Calculated properties

Q: What does r2SCAN give for tetragonal (P42/nmc) Hf0.5Zr0.5O2 with La on 12.5% of the cation sites and compensating vacancies on 3.12% of the O sites (clamped to the polar phase's (111) plane at -2% biaxial strain, in its own lowest orientation, one quasi-random Hf14Zr14La4O62 cell) (remark: the same calculation in r2SCAN+rVV10 missed its lab check; the tetragonal cell is distorted, and is tetragonal only on average)?
A: The energy relative to the antipolar Pbca film is -29.6 meV per formula unit.